Calculated properties

an extra Ag atom in amorphous AlN, mean over cells' lowest sites
functional: r2SCAN+rVV10 on r2SCAN geometries
remark: not checked against measurements; a learned potential made the glass
transition level ε(1+/1-) measured from the VBM: 1.82 eV

S site substituted by CH in free-standing 2D 1T-PtS2
functional: r2SCAN+rVV10 with spin–orbit coupling
remark: such values missed their lab check
transition level ε(1+/0) measured from the VBM: -0.14 eV
transition level ε(1+/0) measured down from the CBM: 2.16 eV
(+1/0) transition level referenced to vacuum: -6.74 eV
transition level ε(0/1-) measured from the VBM: 0.86 eV
transition level ε(0/1-) measured down from the CBM: 1.15 eV
(0/-1) transition level referenced to vacuum: -5.74 eV

ordered Hf0.5Zr0.5O2 in P21, Hf-site Re (ReHf), atomically ordered alloy
functional: hybrid DFT (HSE06)
remark: spin-orbit coupling matters here, and is left out; less sure for a partly filled d or f shell; an unsure finite-size correction; the host's gap may be too narrow
transition level ε(3-/5-) measured from the VBM: 5.06 eV
transition level ε(3-/5-) measured down from the CBM: 0.68 eV

Mn interstitial in a-Si3N4, averaged over the lowest-energy site in each cell
functional: DFT (r2SCAN)
remark: not checked against measurements; a learned potential made the glass; the guest binds to a flaw of the glass in some cells
transition level ε(2+/1+) measured from the VBM: 1.37 eV
transition level ε(1+/0) measured from the VBM: 1.43 eV

cubic Y2O3 in Ia-3, vanadium (V, which isn't a vacancy) on Y's site, in its lowest form at each charge
functional: DFT (r2SCAN)
remark: not checked against measurements
transition level ε(0/1-) measured from the VBM: 3.45 eV
rate of change with pressure of ET − EV for the (0/-1) level: 43 meV/GPa
rate of change with pressure of EC − ET for the (0/-1) level: -16 meV/GPa

tritantalum pentanitride in Cmcm, K interstitial defect (K_i)
functional: HSE06 + a hydrogenic model with r2SCAN's band mass
remark: a lower state may be missing; this method missed its lab check
transition level ε(1+/0) measured from the VBM: 2.27 eV
transition level ε(1+/0) measured down from the CBM: 0.00 eV

alpha-quartz GeO2 in P3121, Au on Ge's site
functional: G0W0 from r2SCAN + r2SCAN relaxation energies
remark: spin-orbit coupling matters here, and is left out; less sure for a partly filled d or f shell; a charge may not be stable; the host's gap may be too narrow; not converged with the cell's size; not checked against measurements
transition level ε(1+/0) measured from the VBM: 2.04 eV

substitutional As on the Ga site in freestanding GaSe monolayer
functional: r2SCAN+rVV10
remark: such values missed their lab check
transition level ε(2+/1+) measured from the VBM: -0.19 eV
transition level ε(2+/1+) measured down from the CBM: 2.78 eV
(+2/+1) transition level referenced to vacuum: -6.27 eV
transition level ε(1+/0) measured from the VBM: 0.47 eV
transition level ε(1+/0) measured down from the CBM: 2.12 eV
(+1/0) transition level referenced to vacuum: -5.62 eV